Calculated properties

Compound, System, Functional, Remark, Result
SiF4 on Ru(0001) with every fcc hollow filled by H, 0.99 intact molecules per nm², rev-vdW-DF2, not checked against measurements, adsorption energy (negative if bound) -0.20 eV
"HI(ads) on a-HfO2, OH site density 6.7 /nm²", 0.84 intact molecules per nm², r2SCAN+rVV10, "not checked against measurements; one small patch, and a learned potential made the glass; at best metastable, as a reacted form is lower in r2SCAN+rVV10", adsorption energy (negative if bound) -0.54 eV
AlCl3 on clean β-Si3N4(0001), 0.67 intact molecules per nm², rev-vdW-DF2//r2SCAN+rVV10, "not checked against measurements; counts from the monomer, though the vapour can be largely dimers; the surface is metastable, as it has a lower form; at best metastable, as a reacted form is lower in r2SCAN+rVV10", adsorption energy (negative if bound) -3.83 eV
"BCl3 on mono-F-terminated Si(100)-(2×1), both dimer atoms carrying one F each", 0.85 intact molecules per nm², ωB97M-V//r2SCAN+rVV10, "not checked against measurements; at best metastable, as a reacted form is lower in r2SCAN+rVV10", adsorption energy (negative if bound) -0.30 eV
COS adsorbed on amorphous SiO2 with 4.1 OH per nm², "coverage 0.69 per nm², intact", HSE06-D3//r2SCAN+rVV10, "the same calculation in r2SCAN+rVV10 missed its lab check; one small patch, and a learned potential made the glass; the surface is metastable, as it has a lower form", adsorption energy (negative if bound) -0.53 eV
MoO2I adsorbed on the (110) facet of Mo3Si with Si as the terminating layer, -, RPBE//rev-vdW-DF2, the same calculation in rev-vdW-DF2 missed its lab check, "adsorption energy E_ads (negative = bound) -3.11 eV; formation energy relative to Mo(s), HI(g), H2O(g) and H2(g) -1.85 eV"
"HBr(ads) on a-Al2O3, OH site density 7.2 /nm²", 0.90 intact molecules per nm², RPA@PBEsol//r2SCAN+rVV10, "not checked against measurements; one small patch, and a learned potential made the glass; the surface is metastable, as it has a lower form; at best metastable, as a reacted form is lower in r2SCAN+rVV10", adsorption energy (negative if bound) -0.29 eV
"NH2 adsorbed on fluorinated monoclinic ZrO2(-111), with 18.0 F per nm²", "coverage 0.75 per nm², intact", ωB97M-V//r2SCAN+rVV10, "not checked against measurements; the surface is metastable, as it has a lower form", adsorption energy (negative if bound) -1.11 eV
MoCp(CO)2(NO) adsorbed on Mo(110) precovered with 1.7 (Cp) per nm², cell cross-section 1.75 nm^2, r2SCAN+rVV10//rev-vdW-DF2, the same calculation in rev-vdW-DF2 missed its lab check on clean surfaces; an adsorbed state may be short-lived; it may split as it lands, adsorption energy E_ads (negative = bound) -6.96 eV
"HfCl4 on mono-Cl-terminated Ge(100)-(2×1), both dimer atoms carrying one Cl each", 0.78 intact molecules per nm², HSE06-D3//r2SCAN+rVV10, not checked against measurements, adsorption energy (negative if bound) -0.52 eV
"SiHCl3/TiSi2(021) adsorption system (C49 phase, Si outermost layer, axes ordered a < c < b)", -, RPBE//rev-vdW-DF2, the same calculation in rev-vdW-DF2 missed its lab check, "adsorption energy E_ads (negative = bound) 0.19 eV; E_form (ref. HCl(g), SiH4(g), H2(g)) -1.95 eV"
adsorbed IrF6 on Ir(111) with preadsorbed Zn at 15.5 atoms/nm², cell cross-section 1.03 nm^2, optB88-vdW//rev-vdW-DF2, the same calculation in rev-vdW-DF2 missed its lab check on clean surfaces, adsorption energy E_ads (negative = bound) -3.86 eV
"atomic H adsorbed on chlorinated rutile TiO2(110), with 2.6 terminal Cl and 2.6 bridging Cl per nm²", coverage of 0.87 nm⁻², rev-vdW-DF2//r2SCAN+rVV10, "not checked against measurements; a self-trapped state could be lower; the gap nearly closes, so it's sensitive to the cell and method; depends on the slab's thickness", adsorption energy (negative if bound) -2.85 eV; energy of adsorption from half an isolated H2 molecule -0.42 eV
ZrCp(NMe2)3 adsorbed on amorphous InGaZnO4 with 6.9 OH per nm², 0.86 intact molecules per nm², rev-vdW-DF2//r2SCAN+rVV10, "not checked against measurements; one small patch, and a learned potential made the glass; the surface is metastable, as it has a lower form; at best metastable, as a reacted form is lower in r2SCAN+rVV10", adsorption energy (negative if bound) -1.09 eV
"NO adsorbed on bare TiN(111), ending in Ti", "coverage 1.08 per nm², intact", RPBE, the same calculation in r2SCAN+rVV10 missed its lab check; the slab's magnetism is unchecked, adsorption energy (negative if bound) -4.49 eV
SiMe3(NHSiMe3) adsorbed on bare Ta(110), 0.81 intact molecules per nm², rev-vdW-DF2, the same calculation in r2SCAN+rVV10 missed its lab check, adsorption energy (negative if bound) -0.59 eV